First-principles data

[GGA-PBEsol] MoCr3Rh4(100) surface [I4/mmm, #139], thickness t = 7.5 Å (remark: not the ground state; doubtful: the run may have ended in a false, metastable or unconverged electronic or spin state): magnetic moment = 0.33 μB/atom
[r2SCAN+rVV10] Hf4CoAg [P4/mmm]: mean density of states in a window of roughly ±0.4 eV centred on E_F = 0.619 states/eV per atom, spin polarization ratio near the Fermi energy = -2.86 %, largest on-site spin moment = 1.378 μB
[r2SCAN meta-GGA] Co3Al4(0001) surface [R-3m, #166], thickness t = 6.4 Å: mean nearest-neighbour (NN) spacing = 2.391 angstrom, film thickness (nucleus to nucleus) = 4.794 angstrom, minimum distance between any two atoms = 2.386 angstrom
[HSEsol] TiV2(110) surface [I4/mmm, #139], thickness t = 8.6 Å (remark: doubtful: it includes the strain energy of another functional's geometry): E_surf = 2.54 J/m^2
[r2SCAN meta-GGA] Ca2Ir4InGe3 [P-4m2], As substituting for Ge (4-fold site), 6.67% As: mean density of states in a window of roughly ±0.4 eV centred on E_F = 0.388 states/eV per atom
[HSE06 hybrid DFT] CsCOF3 [P21/c], N substituting for O, 1 in 4: calculated widest gap in the density of states around E_F = 2.866 eV, calculated ε(lowest unoccupied) − ε(highest occupied) = 2.866 eV, total spin moment per cell = 1 μB, largest on-site spin moment = 0.438 μB
[DFT-LDA] VNi2Zn3 [P4/mmm, #123]: mean density of states in a window of roughly ±0.4 eV centred on E_F = 0.633 states/eV per atom
[r2SCAN+rVV10] MoPt2 [Immm] (remark: doubtful: it includes the strain energy of another functional's geometry): formation energy per atom = -0.39 eV per atom
[r2SCAN meta-GGA] Hf4GaGeC2(11-20) surface [P-6m2, #187], thickness t = 6.5 Å: E_surf = 2.29 J/m^2
[r2SCAN meta-GGA] In2Ga2SnO8 [C2/m], neutral O vacancy (next to 1 In and 2 Sn), 39-atom cell, from the pure elements: E_form = 3.94 eV
[GGA-PBEsol] TaAuAl(100) surface [P4/nmm, #129], thickness t = 8.5 Å: E_surf = 2.04 J/m^2
[optB88-vdW] ZrNbCAs(11-20) surface [P-3m1, #164], thickness t = 8.4 Å (remark: doubtful: the differences between the cells may be largely numerical noise or rounding): WF = 4.17 eV